Simulation summary

Compound	Space group	Case	Functional	Result
RhAg2Zn5	I4/mmm	(100) surface, 9.8 Å film	r2SCAN	nearest-neighbor distance averaged over all atoms 2.609 angstrom; distance between the top and bottom atomic planes of the slab 8.097 angstrom; shortest interatomic distance 2.490 angstrom
B2 ruthenium monoaluminide	-	Be dopant on an Al site, 6.25% Be	HSE06	average DOS within approximately ±0.4 eV of the Fermi level 0.624 states/eV per atom